DFT results

HSE06 hybrid DFT run on cubic YBe₃N₃ (space group #223) finished: calculated band gap = 2.5 eV
r2SCAN+rVV10 run on monoclinic Sn₄Se₉ (space group #12) finished: calculated band gap = 0.5 eV